melt-quenched amorphous InGaZnO4 (quench rate 270 K/ps), O atom (neighbours Ga at 1.89 Å (which has 5 O), Ga at 1.92 Å (4 O), Zn at 1.93 Å (4 O); 3.53 Å from the defect) at interstitial H (charge -1; as H on metal; nearest metals Ga at 1.7 Å, Zn at 1.8 Å, Zn at 2.6 Å, In at 3.0 Å and Ga at 3.1 Å); r2SCAN meta-GGA (remark: such values missed their lab check; a learned potential made the glass; usually not the lowest form at this charge); quadrupole coupling C_Q of ¹⁷O 5.46 MHz; field-gradient asymmetry η 0.33
layered hexagonal (held flat) AlN with Sc on 41.7% of the cation sites, clamped to the wurtzite phase's (0001) plane at -2% biaxial strain, one quasi-random Al28Sc20N48 cell; DFT (PBEsol) (remark: not checked against measurements); lattice constant a 3.252 Å; lattice constant c 4.539 Å
germanium-doped ZrO2 in the polar Pca2_1 phase, Ge on 6.25% of cation sites, (111) epitaxial film, biaxial strain of 0%, alloy modelled by one Zr30Ge2O64 SQS, spatially uniform switching via a tetragonal structure; r2SCAN+rVV10; volume per cation site (at the transition state) 33.98 Å³; theoretical band gap (at the transition state) 4.46 eV
indium gallium oxide (amorphous, 1 In per 1 Ga), O vacancy holding two H (charge +1; as H2; the missing O was bonded to 3 Ga; nearest metals Ga at 1.8 Å, Ga at 2.2 Å, Ga at 2.3 Å, Ga at 3.3 Å and In at 3.4 Å); HSE06 hybrid DFT (remark: not checked against measurements; a learned potential made the glass; it may ionize in a larger cell); energy relative to the mean of the two neighbouring charge states (positive if this form is never stable) 1.74 eV